formula & system & method & remark & initial-state O 1s core-level binding energy shift relative to the O average in the defect-free film [eV] & ΔEB(O 1s, initial state) with respect to the same site in the defect-free cell [eV] \\
\hline
reduced-density amorphous InGaZnO4 (ρ = 5.53 g cm⁻³) & O atom (bonded to 2 In and 1 Ga; to 1 In, 1 Ga and 1 Zn without the defect; 2.53 Å from the defect) at an O vacancy holding one H (charge +1; as H on metal; the missing O was bonded to 2 In and 1 Zn; nearest metals In at 1.9 Å, In at 2.0 Å, In at 3.2 Å, Zn at 3.4 Å and In at 3.4 Å) & r²SCAN & not checked against measurements; a learned potential made the glass; includes a lasting rearrangement of the glass; without the cell's charged background, about 0.2 eV higher per unit of positive charge; with the core hole its sign may differ & 0.38 & 0.43 \\